DFT results

GGA-PBEsol gives Ru3Co3CuNi (space group Pmm2, orthorhombic) a volume of 11.7 Å3/atom.